Simulation summary

[r2SCAN+rVV10] CF3COOH/α-Al2O3(0001) adsorption system, bare surface, molecular adsorbate, areal density 0.73 nm⁻² (remark: at best metastable, as a reacted form is lower in r2SCAN+rVV10; a bond of the surface opens): closest bonding distance of adsorbate F to surface Al = 1.90 Å, closest bonding distance of adsorbate O to surface Al = 1.77 Å, closest bonding distance of adsorbate C to surface O = 1.53 Å, shortest H-bond donated by the adsorbate (O–H···O, H···acceptor distance) = 1.61 Å, largest change in C-O bond length on adsorption = 0.156 Å, largest change in C-F bond length on adsorption = 0.151 Å
[LAK on r2SCAN geometries] low-density amorphous InGaZnO4 (5.53 g/cm³), Ga atom (bonded to 4 O; 2.90 Å from the defect) at an O vacancy (charge 0; the missing O was bonded to 2 Ga and 2 Zn; nearest metals Ga at 1.2 Å, Zn at 1.8 Å, Zn at 1.9 Å, Ga at 2.6 Å and Ga at 2.9 Å) (remark: such values missed their lab check; a learned potential made the glass): ⁷¹Ga QCC (C_Q) = -20.7 MHz
[r2SCAN] amorphous 5:1:3 indium-gallium-zinc oxide, O atom (bonded to 2 In and 2 Zn; 3.92 Å from the defect) at interstitial H (charge +1; as a hydroxyl; nearest metals In at 2.5 Å, In at 2.6 Å, In at 2.7 Å, In at 2.7 Å and In at 3.0 Å) (remark: not checked against measurements; a learned potential made the glass; without the cell's charged background, about 0.2 eV higher per unit of positive charge; with the core hole its sign may differ): initial-state O 1s core-level shift (CLS) from the mean O binding energy in the defect-free film = -0.14 eV, O 1s binding energy shift in the initial-state approximation, relative to the same atom without the defect = 0.21 eV
[rev-vdW-DF2//r2SCAN+rVV10] amorphous SiO2 film surface with an areal OH density of 4.1/nm², bis(diethylamino)silane adsorbed, 1.45 nm² supercell (remark: not checked against measurements; one patch of a glass that a learned potential made; the reference surface relaxed to a lower form; the slab has a lower form): E_ads of the molecule (negative = bound) = -1.11 eV
[harmonic transition-state theory on optB88-vdW//rev-vdW-DF2] fragmentation of adsorbed SiCl3OCH3 into CH3O and SiCl3 adspecies on Si-terminated NbSi2(10-12) (remark: the same calculation in rev-vdW-DF2 missed its lab check on barriers; DFT didn't follow the whole path): log10 of the forward rate coefficient in s⁻¹ at 200 °C = 6.2, log10 of the forward rate coefficient in s⁻¹ at 300 °C = 7.0, log10 of the forward rate coefficient in s⁻¹ at 400 °C = 7.6, log10 of the reverse reaction rate per site in s⁻¹ at unit coverages and 300 °C = 0.7, log10 of the reaction probability per gas-surface collision at 300 °C = -4.8
[PBEsol] tetragonal (P42/nmc) Hf0.5Zr0.5O2 with Ca on 3.12% of the cation sites and compensating vacancies on 1.56% of the O sites, clamped to the polar phase's (001) plane at -1% biaxial strain, in its own lowest orientation, one quasi-random Zr16Hf15CaO63 cell (remark: the same calculation in r2SCAN+rVV10 missed its lab check): average clamped static dielectric constant = 52.3, strain-clamped static relative permittivity normal to the film, fourfold axis perpendicular to the film normal = 71.1, minimum principal static dielectric constant (clamped, constant strain) = 20.3, intermediate principal static dielectric constant (strain-clamped) = 65.3, largest principal static relative permittivity ε^S = 71.4
[rev-vdW-DF2] otherwise H-terminated Si(110), band of the Si-H stretch of SiH bonded to three Si (one mode per cell) at the reacting site after the step SiH3* → SiH* + H2(g) (at two bonded surface atoms (Ge-SiH3 and Ge-H)), cell area 1.3 nm² (remark: the product may have lower forms): band position (harmonic approximation) = 2087 cm^-1
[HISS] monoclinic HfO2, Ti_i, N↑ − N↓ equivalent to 0 μB at q = +2 and 1 μB at q = +1 (remark: the spin is unsure; a lower electronic state was found; such values missed their lab check): energy released on relaxing charge state +2 from the equilibrium geometry of charge state +1 to its own = 0.90 eV, SHR in charge state +2, from the geometry of charge state +1 = 19, 1D effective phonon energy ħΩ, charge +2, +2/+1 CCD = 40 meV, energy released on relaxing charge state +1 from the equilibrium geometry of charge state +2 to its own = 0.88 eV, SHR in charge state +1, from the geometry of charge state +2 = 19, 1D effective phonon energy ħΩ, charge +1, +2/+1 CCD = 38 meV
[r2SCAN-D4/SMD//B3LYP-D4] aqueous cleavage of the Si-O bond of Si(OH)2(O⁻)-OSiH3 (a cluster model of SiO2 in an alkali) by acid hydrolysis with H3O⁺, associative pathway, 3 additional explicit waters, etchant concentration 1 mol/L (remark: this method missed its lab check): Gibbs energy change ΔG for forming the prereaction complex from the separated reactants at 25 °C = -67.8 kJ mol⁻¹, free energy of the Si–O bond-forming transition state TS1 relative to the isolated reactants at 25 °C = -19.7 kJ mol⁻¹, free energy of intermediate 1 (adduct) at 25 °C with respect to the separated reactants = -22.7 kJ mol⁻¹, Gibbs energy ΔG of the 2nd intermediate (addition complex) relative to the infinitely separated reactants at 25 °C = -1.3 kJ mol⁻¹, Gibbs free energy of the product complex relative to the separated reactants at 25 °C = -52.5 kJ mol⁻¹
[HSE06+D3(BJ)] S vacancy with added 2 F near the interface of amorphous SiO2 on monolayer MoS2, distance to interface 1 = 1.5 Å, in 1L-MoS2 (remark: one site in one model; a nearby site is lower; a lower state of another sort isn't counted; this method missed its lab check): (+2/0) charge transition level above the VBM of monolayer MoS2 = 0.07 eV
[r2SCAN] C dangling bond with three Si neighbors and an added F atom near the polar 4H-SiC/SiO2 interface in model 3, d = 0.9 Å into 4H-SiC, interface 2: SiO2/C-face 4H-SiC(000-1) (remark: one site in one model; shallow levels aren't counted; a lower structure may be missing): charge state stable throughout the bandgap of 4H-SiC = 0.00 e
[r2SCAN+rVV10] free-standing rutile (P42/mnm) TiO2(110) slab with 4 cation layers, 2×1 lateral supercell (A = 38 Å²), top and bottom surfaces each carrying 2 HCl (remark: not checked against measurements): mean bond distance for surface chlorine with 1 nearest-neighbour cation = 2.39 Å, Bader charge averaged over surface Cl atoms with 1 cation–Cl bond = -0.63 e, ⟨M–Cl⟩ bond length of 2-coordinated surface Cl atoms = 2.43 Å, average Bader charge of 2-fold coordinated surface Cl = -0.60 e, ⟨M–O⟩ bond length of 2-coordinated surface O atoms = 1.80 Å, average Bader charge of 2-fold coordinated surface O = -0.98 e
[r2SCAN with semicore states] amorphous 3:1:2 indium-gallium-zinc oxide, O atom (bonded to 1 In, 2 Ga and 1 Zn at 2.01 to 2.15 Å), pristine, quenched model 3 (remark: such values missed their lab check; a learned potential made the glass): C_Q (e²qQ/h) of ¹⁷O = -2.75 MHz
[BEEF-vdW on rescaled rev-vdW-DF2 geometries] single cobalt solute atom on a substitutional site 2.1 Å below the (0001) surface of ruthenium (remark: the same calculation in rev-vdW-DF2 missed its lab check on pure metals; its moment differs between functionals, so its structure may too): substitutional incorporation energy of Co from its ferromagnetic elemental solid, with the displaced Ru placed in solid Ru = 0.41 eV
[HSE06] diamond-cubic Ge, Ge_i, at the measured lattice, charge +1, spin 1/2, about Cs symmetry, nucleus: Ge with 6 Ge at 2.47 to 2.88 Å, part of the defect, 2.49 Å from the atom with the most spin (remark: this charge is never the stable one): spin density integrated over the atom's Voronoi cell = 0.059 electrons, local p-channel spin population (PAW-sphere projection) = 0.037 electrons, d-orbital spin population in the atom's PAW sphere = 0.004 electrons
[r2SCAN+rVV10] Zn-Ti co-doped wurtzite AlN with 8.33% Zn and 8.33% Ti on the cation sites, (0001) film, +3% biaxial strain, one Al40Zn4Ti4N48 SQS: mass density = 3.462 g/cm^3, effective polar phonon frequency perpendicular to the c axis = 597 cm^-1, effective polar phonon frequency parallel to c = 507 cm^-1